Computed values

rev-vdW-DF2 predicts that CH3C(C)C(CH2)CH3* + O* → CH3C(CH2)C(C)CH2* + OH* on Ru(10-15) has a C-H distance in the transition state (breaking bond) of 1.43 Å, a H-O distance in the transition state (forming bond) of 1.20 Å, a magnitude of the transition state's imaginary frequency (rigid slab) of 1403 cm-1, a net Bader charge on the adsorbate in the transition state of -1.33 e and a zero-point correction to the forward barrier of -0.11 eV.
rev-vdW-DF2 predicts that the reaction Ir(acac)3* + O* → Ir(CH3C(O)CC(CH3)O)(acac)2* + OH* on Ir(111) precovered with 5.0 O per nm² (1.61 nm² cell, acac: acetylacetonate) (remark: the barrier may be too high, as the path starts above the reactants' lowest state) has a C-H distance in the transition state (breaking bond) of 1.27 Å, a H-O distance in the transition state (forming bond) of 1.31 Å, a magnitude of the transition state's imaginary frequency (rigid slab) of 945 cm-1, a net Bader charge on the adsorbate in the transition state of -0.48 e and a zero-point correction to the forward barrier of -0.15 eV.
rev-vdW-DF2 gives the surface reaction CH2CHCC_ads → CHCHCC_ads + H_ads on single-crystal Mo(110) a C-H distance in the transition state (breaking bond) of 1.62 Å, a magnitude of the transition state's imaginary frequency (rigid slab) of 1010 cm-1, a net Bader charge on the adsorbate in the transition state of -1.88 e and a zero-point correction to the forward barrier of -0.15 eV.
rev-vdW-DF2 predicts that the reaction cyclo[CH2CH2CH2CH2CH2CH2CHCH]* → cyclo[CH2CH2CH2CHCH2CH2CHCH]* + H* on Rh(211) has a C-H distance in the transition state (breaking bond) of 1.61 Å, a magnitude of the transition state's imaginary frequency (rigid slab) of 238 cm-1, a net Bader charge on the adsorbate in the transition state of -0.08 e and a zero-point correction to the forward barrier of -0.19 eV.
rev-vdW-DF2 gives the reaction CH3CH(CH2)NC(CH3)NCH(CH3)CH3* → CH3CH(CH3)NC(CH3)NC(CH2)CH3* + H* on Al-terminated θ-CuAl2(001) a C-H distance in the transition state (breaking bond) of 1.80 Å, a magnitude of the transition state's imaginary frequency (rigid slab) of 311 cm-1, a net Bader charge on the adsorbate in the transition state of -1.96 e and a zero-point correction to the forward barrier of -0.18 eV.